First-principles data

Compound  Space group  Method  Lowest singlet exciton binding energy from the Bethe–Salpeter equation [eV]  Energy separation from S1 to the first bright excitonic state [meV]  Splitting between the lowest singlet and the first non-dark singlet [meV]  Total oscillator strength f_tot of the first bright exciton [per nm³]  Oscillator strength of the first bright exciton along its strongest polarization direction [per nm³]  E(S1) − E(T1) [meV]
Cs₂CaMgF₆  Fm-3m, cubic  the Bethe-Salpeter equation (on r2SCAN's bands)  1.525  206  206  28.06  28.1  222.1